Calculated properties

According to RPBE, W diffusion along the (21-31) twin boundary in hcp Ru (remark: the same calculation in r2SCAN missed its lab check) has a diffusion barrier of the W_RuV_Ru pair along [-12-1-3] of 1.82 eV, a migration barrier of the pair of substitutional W and a vacancy on Ru sites (in the plane, perpendicular to [-12-1-3]) of 1.82 eV, an Em^[-12-1-3] (W interstitial/interstitialcy) of 1.43 eV and a migration barrier of the W interstitial or interstitialcy (in the plane, perpendicular to [-12-1-3]) of 1.82 eV.